formula  symmetry  system  functional  density of states within about 0.2 eV of the Fermi energy [states/eV per atom]  ⟨v_F⟩ [10⁵ m/s]  single-crystal elastic constant C11 [GPa]  single-crystal elastic constant C12 [GPa]  single-crystal elastic constant C13 [GPa]  single-crystal elastic constant C33 [GPa]
tetragonal HfNbAg  I4mm, #107  constrained to the HfZrAg lattice  r²SCAN  1.430  2.387  106.6  40.25  118.7  78.19